Calculated properties

Formula	System	Theory	Remark	Isotropic hyperfine parameter a for In-115 [MHz]	Principal hyperfine parameter Aii of ¹¹⁵In (smallest in magnitude) [MHz]	Principal ¹¹⁵In hyperfine coupling constant of intermediate magnitude [MHz]	¹¹⁵In A-tensor principal value (largest by absolute value) [MHz]
amorphous InGaZnO₄	In atom (neighbours O at 2.06, 2.10, 2.13, 2.18 and 2.21 Å; nearest metal Zn at 3.09 Å; 2.35 Å from the defect) at an O vacancy (charge +1; the missing O was bonded to 2 In, 1 Ga and 1 Zn; nearest metals Zn at 2.2 Å, In at 2.3 Å, In at 2.3 Å, Ga at 2.5 Å and Zn at 3.3 Å)	DFT (r2SCAN)	not checked against measurements; a learned potential made the glass; the structure isn't a minimum in HSE06; it may ionize in a larger cell; this method's Ga and In couplings were 30 to 70% too small in two measured radicals; the isotropic part lacks core polarization; this form is never the stable one in HSE06	140	139	139	142